DFT results

- HfZr3Bi4 (Pmmn), Mg substituting for Bi (site 1 of 3), 1 in 16: r²SCAN substitution energy E_sub 1.08 eV
- perovskite NaOsO3 (100) surface, 5.4 Å thick film: HSEsol+SOC (remark: doubtful: it includes the strain energy of another functional's geometry) γ_surf 1.21 J/m2
- TaW6Mo (P4/mmm), W_{Mo} (q = 0) center, 32-site supercell: PBEsol average DOS within approximately ±0.4 eV of the Fermi level 0.420 states/eV per atom
- Ti3ZnN (P63/mmc), H_{i} (q = 0) center, 30-atom supercell, elemental reference states: PBEsol formation enthalpy -0.39 eV
- AgInTiS3, (010) film, about 8 Å thick (on the ordered crystal's own axes), with Li for the outermost In: HISS calculated band gap 1.15 eV
- MgScRhPt (110) surface (F-43m), 4.5 Å thick film: HSE06 (remark: doubtful: it includes the strain energy of another functional's geometry) γ_surf 1.49 J/m2
- CaPd3Si2 (Imm2), Ge_{Si} center (site 2 of 2), site fraction 1/12: PBEsol cell parameter a 7.148 Å, b-axis lattice constant 9.828 Å, c 5.654 Å, doped-site bond distance d_avg, averaged over the 7 nearest neighbours 2.602 Å, lattice volume change on a per-atom basis 0.587 %
- ZrNb2VN4 (Pmm2): HSE06 average DOS within approximately ±0.4 eV of the Fermi level 0.302 states/eV per atom
- WAl5 (P6322), Hf_{W} center, site fraction 1/6: r²SCAN cell parameter a 4.894 Å, c 8.901 Å, doped-site bond distance d_avg, averaged over the 12 nearest neighbours 2.831 Å, lattice volume change on a per-atom basis 1.840 %
- Hf2SnGeO8 (P2/m), V_{O} (q = 0) center (next to 1 Ge and 2 Hf), 24-site supercell: DD-RSH-CAM+SOC calculated maximum bandgap in the neighbourhood of the Fermi energy 3.416 eV, calculated E_gap (HOMO-LUMO) 3.416 eV
- HfVO4, film, in (001) orientation,, approximately 10 Å in thickness, {110}-oriented with respect to the parent tetragonal axes: mBEEF E_vac − EF 7.75 eV
- Mn3Ge (0001) surface (P63/mmc), 6.2 Å thick film: r²SCAN magnetic moment 2.21 μ_B/atom